r²SCAN run on TiNbMnFe (F-43m) finished: ε2 at 0.5 eV excluding the intraband (Drude) term = 28, ε2 at 0.75 eV excluding the intraband (Drude) term = 19, ε2 at 1 eV excluding the intraband (Drude) term = 18, ε2 at 1.25 eV excluding the intraband (Drude) term = 22, ε2 at 1.5 eV excluding the intraband (Drude) term = 29, ε2 at 2 eV excluding the intraband (Drude) term = 38
r²SCAN+rVV10 run on C26H14F4I2N6 (P-1) finished: formation energy per atom = -0.1 eV atom⁻¹
r²SCAN run on Nb5Al4 (P63/mcm) finished: formation energy per atom = -0.3 eV atom⁻¹
r²SCAN run on LaPtGe (P-6m2) finished: number of electrons in occupied 4s states per Ge atom = 1.4, germanium 4s band centre (filled states only, Fermi level at zero) = -8.67 eV, number of electrons in occupied 4p states per Ge atom = 3.0, germanium 4p band centre (filled states only, Fermi level at zero) = -2.65 eV
r²SCAN run on LaSc2Pt2 (I4/mmm) finished: unscreened Drude ħω_p = 3.53 eV, smallest principal Drude plasma energy ħω_p = 3.21 eV, ħω of the lowest plasmon = 11.63 eV, localised surface plasmon Q factor (−ε1/ε2) for 633 nm light = 0.32, opaque-surface solar absorptance α_sol = 43 %, visible light transmission (VLT) through a 10 nm film = 34 %
HSE06 run on TlMnInF6 (P-31c) finished: calculated E_gap = 4.3 eV
r²SCAN run on Sr2ZrPt4Ga3 (P-4m2) finished: elastic stiffness constant C11 = 108 GPa, elastic stiffness constant C12 = 67.2 GPa, elastic stiffness constant C13 = 97.9 GPa, elastic stiffness constant C33 = 162 GPa, elastic stiffness constant C44 = 42.6 GPa, elastic stiffness constant C66 = 6.5 GPa
r²SCAN run on Zr2Cu2Ag (P4/mbm) finished: atomic volume = 17 Å3/atom
r²SCAN run on Pd3Cu2Au4 (C2/m) finished: spectral reflectance R(λ) at 450 nm = 53 %, spectral reflectance R(λ) at 550 nm = 58 %, spectral reflectance R(λ) at 633 nm = 62 %, spectral reflectance R(λ) at 650 nm = 63 %
HSE06 run on NbP2O7 (Pca21) finished: size of the largest magnetic moment inside any niobium atomic sphere = 0.48 μ_B
r²SCAN+rVV10 run on Rb4IBr3 (Cmmm) finished: VB1–VB2 splitting = 0.06 eV
r²SCAN run on Nb3W2Mo3 (Immm) finished: spectral width of the hyperbolic regime = 0.00 eV, average interband contribution to Im(ε) in the 800–2500 nm range = 35
r²SCAN run on Sc8CS3 (R-3m) finished: elastic shear modulus = 43.7 GPa, elastic modulus (E) = 109 GPa, Poisson's coefficient ν = 0.25, volumetric mass density = 3.24 g/cm^3, B = 72.2 GPa, universal anisotropic index = 0.38
r²SCAN+U run on RbBe2MoF8 (R-3) finished: m* of holes parallel to the (001) plane = 34 mₑ
r²SCAN+U run on CaCo(AsO4)F (C2/c) finished: number of electrons in occupied 2p states per O atom = 5.1, DOS-weighted average of E − E_VBM over occupied O 2p states = -3.16 eV, number of electrons in occupied 2p states per F atom = 5.7, DOS-weighted average of E − E_VBM over occupied F 2p states = -4.54 eV
r²SCAN+rVV10 run on hexagonal Bi2Ge2Te5 (P-3m1) finished: number of electrons in occupied 6s states per Bi atom = 2.0, bismuth 6s band centre (filled states only, Fermi level at zero) = -11.80 eV, number of electrons in occupied 6p states per Bi atom = 2.7, number of electrons in occupied 4s states per Ge atom = 1.8, germanium 4s band centre (filled states only, Fermi level at zero) = -7.93 eV, number of electrons in occupied 4p states per Ge atom = 2.3
r²SCAN run on KHg(OCN)3 (Pnma) finished: average electron effective mass = 5.50 mₑ
r²SCAN run on Y2Ir3GaSi4 (P-4m2) finished: ωp = 4.47 eV, rms band velocity at the Fermi level = 5.34 ×10⁵ m/s, ρ0λ product = 13.9 ×10⁻¹⁶ Ω m², min. plasma freq. = 2.53 eV, largest principal plasma frequency = 5.17 eV, ρλ product along the best axis = 10.6 ×10⁻¹⁶ Ω m²
r²SCAN run on Sc4Pt3In (P4/mmm) (remark: metallic, and in good metals electrons carry most of the heat) finished: bulk-to-shear modulus ratio = 3.01, vl = 4.32 km s⁻¹, transverse elastic wave velocity vt = 2.07 km s⁻¹, mean acoustic wave velocity = 2.33 km s⁻¹, Debye temperature = 261 K, κ_min = 0.67 W m-1 K-1
HSE06 run on CuZn2Ta2O8 (C2/c) finished: size of the largest magnetic moment inside any copper atomic sphere = 0.78 μ_B
r²SCAN run on Ta2Ni3Se8 (Pbam) finished: band gap Eg neglecting spin-orbit coupling (r2SCAN) = 0.55 eV
r²SCAN run on Rh2ZrIn (Fm-3m) finished: average QTAIM atomic volume of Rh = 19.4 Å^3, average QTAIM atomic volume of Zr = 12.8 Å^3, average QTAIM atomic volume of In = 16.1 Å^3
r²SCAN+rVV10 run on Hg3PuTe2F6 (C2/m) finished: nearest-neighbour Pu–F distance = 2.19 Å, nearest-neighbour Hg–Te distance = 2.66 Å
r²SCAN+rVV10 run on C32H16F12N6O4S8Zn (P-1) finished: EFG Vzz (Zn) = 2.79 ×10²¹ V/m², EFG asymmetry (Zn) = 0.34, abs(CQ) for Zn = 8.22 MHz, Zn NQR frequency ν_NQR (highest line) = 2.41 MHz
r²SCAN run on SrCd(SeO3)2 (P21/c) finished: average electron effective mass = 2.60 mₑ
r²SCAN+rVV10 run on TlSrI3 (Cmcm) finished: E_above_hull = 11 meV/atom, E_coh = 3.19 eV atom⁻¹, volumetric mass density = 5.31 g/cm^3, formation energy per atom including spin-orbit coupling = -1.407 eV atom⁻¹
HSE06 run on K2IBr (Pmmn) finished: calculated smallest direct band-gap energy Eg,dir = 4.97 eV, calculated fundamental gap including spin–orbit effects = 4.70 eV, calculated lowest direct bandgap including spin-orbit interaction = 4.70 eV
r²SCAN run on NdPt2B (P6222) finished: bulk modulus B = 154 GPa
r²SCAN run on BaSrCa2Pt (P4/mmm) finished: ε2 at 3 eV excluding the intraband (Drude) term = 4.7, ε2 at 5 eV excluding the intraband (Drude) term = 2.6
r²SCAN run on Na3Sc2USe6 (C2/m) finished: valence band edge splitting ΔEv between spin channels = 1.86 eV, opposite-spin conduction band edge above the CBM = 0.17 eV
r²SCAN shifted to the HSE06 gap run on Cs3BaMg2F9 (P-3m1) finished: zero-frequency electronic refractive index = 1.53, electronic dielectric constant = 2.33, RI at 589 nm = 1.53, optical anisotropy Δn in the long-wavelength limit = 0.002, birefringence at 589 nm = 0.003, Abbe coefficient = 89
r²SCAN run on HfAuGa (P-6m2) finished: EFG Vzz (Ga) = 7.02 ×10²¹ V/m², EFG asymmetry (Ga) = 0.00, abs(CQ) for Ga = 29.0 MHz, Ga NQR frequency ν_NQR (highest line) = 14.5 MHz